Ta3W2Mo4 (space group P-3m1)
functional: optB88-vdW
remark: doubtful
density of states within about 0.2 eV of the Fermi level: 0.519 states/eV per atom